Computed values

rev-vdW-DF2 gives the band of the antisymmetric Si-C stretch of CH3 bonded to Si (mixed with the rock of CH3 bonded to Si; skeletal bend at Si bonded to two C, N and O; one mode per cell) at the reacting site after the step O-H* + SiMe3(NC4H8) → O-SiMe2(NC4H8)* + CH4 on amorphous SiO2 with 4.1 OH per nm² (1.5 nm² cell) (remark: such values missed their lab check in r2SCAN+rVV10; one small patch, and a learned potential made the glass; the product may have lower forms) a harmonic frequency ω of 788 cm⁻¹.
r²SCAN gives a pair made of a vacancy on the In sublattice and N at the O position in monoclinic Ga1 In1 O4 Zn1 (P2/m) (Ga and Zn ordered in rows, charge +1, C1 symmetry, local vibrational mode: the 2nd highest of 3 found about its light atoms, an asymmetric O-N-O stretch) (remark: its lab check passed, but had no case like this; the defect has a further local mode, which wasn't calculated) a harmonic frequency ω of 811 cm⁻¹ and a harmonic vibrational frequency with the defect's ¹⁴N replaced by ¹⁵N of 796 cm⁻¹.
HSE06 at r2SCAN's lattice predicts that a pair made of S at the N position and B at the Ga position in α-GaN (charge +1, Cs symmetry, local vibrational mode: the highest of 8) has a harmonic frequency ω of 836 cm⁻¹.
r2SCAN+rVV10 predicts that the band of the C-C stretch of CH3 bonded to C (mixed with the C-C stretch of C bonded to three C and Ru; the lower in wavenumber of 2 such; one mode per cell) at the reacting site after the step Ru(dmbd)(CO)3 → Ru(dmbd)(CO)2* + CO (dmbd = 2,3-dimethylbutadiene) on NH$_2$/NH-terminated β-Si$_3$N$_4$(0001) (6.0 NH$_2$ nm⁻², 6.0 NH nm⁻²) (in-plane cell area of 1.5 nm²) (remark: such values missed their lab check in r2SCAN+rVV10; the product may have lower forms) has a harmonic frequency ω of 734 cm⁻¹ and a harmonic band position after H → D exchange of 653 cm⁻¹.